DFT results

Formula  Symmetry  Case  Method  Remark  Computed band gap E_g [eV]
MgLaIr2Ge2  P-3m1  (10-10) surface, 11.2 Å film  HSE06  -  0.0
ScZrNi2(110) surface  Fm-3m  11.1 Å thick layer  optB86b-vdW  -  0.0
CoAs2O6  P-31m  -  HSE06  not the ground state  4.1
Sr8Ca  I4/mmm  -  PBEsol  -  0.0
UPtSn  P-62m  -  HSE06  -  0.0
Rh2Pd  I4/mmm  -  WC  -  0.0
Tl2MnSiSe4  I-42m  (100) surface, 7.9 Å film  HSE06  not the ground state  1.3
La3IrO7  Cmcm  -  HSE06  doubtful  1.0
CsTlZn2Sb2(11-20) surface  P-3m1  9.0 Å thick layer  HISS  -  1.2
CrCoP  Pnma  -  TM  -  0.0
AgAu5Cu  Imm2  -  r2SCAN  -  0.0
TiAgIn  C2/m  (100) surface, 21.4 Å film  HSE12  -  0.0